Simulation summary

Formula, System, Functional, Intrinsic atomic orbital charge on Pd [e], Intrinsic atomic orbital charge on the imidazole ligand [e], Mean intrinsic atomic orbital charge per water ligand [e], Intrinsic atomic orbital charge on the most positive H [e]
aqueous-phase [Pd(C3H4N2)(H2O)3]2+, "square planar, singlet, ligand bound by 1 ring N, protonated at ring N; ligand, in any protonation state: imidazole", ωB97M-V/SMD//B3LYP-D4 with no outer waters, 1.03, 0.36, 0.20, 0.454